Computed values

[PBEsol] Hg2SeTe (P3m1) (remark: without LO-TO splitting): highest zone-center phonon frequency = 161 cm-1
[PET-OMat-S (machine-learned potential)] Al2Ga2PAs3 (Pm) (remark: without LO-TO splitting): highest zone-center phonon frequency = 402 cm-1
[PBEsol] Rb2SnPbI6 (P4/mmm) (remark: without LO-TO splitting): highest zone-center phonon frequency = 122 cm-1
[PBEsol] MoWS4, two-dimensional (2D) nanosheet, ε_biax = +1.5% in plane (remark: without LO-TO splitting): highest zone-center phonon frequency = 453 cm-1
[PBE] NaYSe2 (R-3m) (remark: without LO-TO splitting): highest zone-center phonon frequency = 213 cm-1
[vdW-DF-cx] hcp Mg, -0.8% (11-20) biaxial strain (remark: without LO-TO splitting): highest zone-center phonon frequency = 261 cm-1; vs experiment: unstrained Mg (hcp, P63/mmc): highest zone-centre phonon 241 cm⁻¹ (290 K, Γ3+ mode, from force-constant fit to measured phonon data)
[GFN1-xTB (tight binding)] C (Fd-3m) (remark: without LO-TO splitting): highest zone-center phonon frequency = 1320 cm-1; vs experiment: highest zone-centre phonon 1332 cm⁻¹ (diamond, single crystal, T2g, Raman)
[MACE-MPA-0 (machine-learned potential)] MoIr3 (Pm-3m) (remark: without LO-TO splitting): highest zone-center phonon frequency = 145 cm-1